GW (G0W0@r2SCAN) predicts that a (101̄0)-oriented surface of Cs₂CaCdI₆ (P3̄m1, no. 164) (slab thickness = 7.1 Å) has a theoretical VBM–CBM gap of 5.52 eV.
PBEsol predicts that Mg₃ZnHgSTe₄ (Cm, no. 8) has a density of 4.826 g/cm3, a mean distance to the closest neighbouring atom of 2.642 Å, a lattice constant a of 36.15 Å, a b lattice parameter of 4.405 Å, a lattice parameter c of 7.636 Å and a β (conventional cell) of 93.95 degrees.
r²SCAN predicts that a (010)-oriented surface of RbVO₃ (Pbcm, no. 57) (slab thickness = 22.6 Å) has an EA of 3.32 eV.
rVV10 predicts that Pd substituting for Sb (site 2 of 3) in SbTe (P-3m1) (1 in 24) has an energy of substitution of 0.33 eV.
r2SCAN+D3(BJ) predicts that SbTeCl (P3m1, no. 156) has a lattice constant a of 4.150 Å, a lattice parameter c of 6.276 Å, a density of 5.052 g/cm3, a mean distance to the closest neighbouring atom of 2.933 Å and an average spacing between neighboring layers of 6.276 Å.
HSE06 gives a (110)-oriented surface of YZrCo₂ (P4/mmm, no. 123) (slab thickness = 4.5 Å) (remark: doubtful) a vacuum work function of 3.68 eV.
PET-OMAD-S (machine-learned potential) predicts that a neutral V_Ga center (site 3 of 5) in InGa₅AlP₇ (Imm2, no. 44) (28-atom cell, chemical potentials of the pure elements) has an E_form of 4.10 eV.
HSE06 gives a Si_N center (next to 2 Ge and 1 Hf) in HfGeN₂O (Cm, no. 8) (1 out of 14) a lattice constant a of 3.301 Å, a b lattice parameter of 5.396 Å, a lattice parameter c of 5.999 Å, a ⟨dNN⟩ (dopant site, 3-fold coordination) of 2.465 Å and a relative change in mean atomic volume of 3.153 %.
rVV10 gives Bi substituting for Zr in Hf3ZrS7Te (P3m1) (1 in 4) a density of electronic states g(E) within roughly 0.4 eV on either side of the Fermi level of 0.181 states/eV per atom.
PBEsol gives the (11-20) surface of Cd2HgSSe2 (P3m1) (10.6 Å film) a specific surface energy of 0.30 J/m².
rVV10 gives a neutral Cuᵢ center in W₂V₂S₅Te₃ (P3m1, no. 156) (36-atom supercell) a displacement d_max of the most displaced host atom of 0.240 Å.
PBEsol predicts that a neutral Lu vacancy in Li3LuBr6 (C2) (50-atom cell) has a theoretical largest eigenvalue gap in the neighborhood of the Fermi level of 3.378 eV and a theoretical energy gap between occupied and unoccupied states of 0.000 eV.
r²SCAN predicts that Mg₂TiCuZn₂CdSi₂ (Amm2, no. 38) has a ΔEf of -0.15 eV atom⁻¹.
SCAN gives ZrMoWO8 (Cc) (remark: doubtful) a hole effective mass (harmonic mean over directions) of 2.189 m0.
PBEsol gives a neutral Cr_Te center (next to 3 Cr and 1 In) in InCr₃VTe₈ (R3m, no. 160) (26-atom cell, chemical potentials of the pure elements) an E_form of 3.50 eV.
HSE06 gives a Sc_Y center in YLuO₃ (R3̄, no. 148) (1 out of 6) a theoretical largest eigenvalue gap in the neighborhood of the Fermi level of 6.042 eV and a theoretical energy gap between occupied and unoccupied states of 6.042 eV.